First-principles data

Compound  Space group  Case  Method  Result
PtAu  Pmmn, No. 59  -  SG4  mean density of states in a window of roughly ±0.2 eV centred on EF 1.013 states/eV per atom; average band velocity magnitude at EF 3.621 10⁵ m/s; relative energy E_rel vs. the CuPt-type polymorph 30.01 meV atom⁻¹
La4Sc  I4/m, No. 87  -  r2SCAN+SOC  mean density of states in a window of roughly ±0.2 eV centred on EF 1.486 states/eV per atom
Ti3Ag4  I4/mmm  -  PBEsol  mean density of states in a window of roughly ±0.2 eV centred on EF 0.554 states/eV per atom; spin polarization around the Fermi energy 6.46 %; polycrystalline shear modulus in the Voigt-Reuss-Hill approximation 52.13 GPa; aggregate Young's modulus Y (VRH) 138.4 GPa; elastic constant C11 159.9 GPa; elastic constant C12 131.2 GPa
Pt5Ni  P4/mmm, No. 123  -  HISS  mean density of states in a window of roughly ±0.2 eV centred on EF 0.446 states/eV per atom; spin polarization around the Fermi energy -46.68 %; maximum site-projected spin moment 1.425 μ_B
YNi2Zn3  P6/mmm, No. 191  -  r2SCAN+rVV10  mean density of states in a window of roughly ±0.2 eV centred on EF 0.600 states/eV per atom
Ti2SiAsTe2  P-4m2, No. 115  -  r2SCAN+D3(BJ)  mean density of states in a window of roughly ±0.2 eV centred on EF 0.326 states/eV per atom
BaIrGe  P4/nmm  -1.5% biaxial strain in the (001) plane  r2SCAN  mean density of states in a window of roughly ±0.2 eV centred on EF 0.617 states/eV per atom; energy relative to the unstrained structure 5.353 meV atom⁻¹; average in-plane stress (tensile positive) -1.912 GPa
BaWAs3  C2/m  at 1.5 GPa  r2SCAN+SOC  mean density of states in a window of roughly ±0.2 eV centred on EF 0.350 states/eV per atom